Calculated properties

We ran MS2 on NiCo2Te4 (space group Fd-3m) and found that its computed E_gap is 0.0 eV.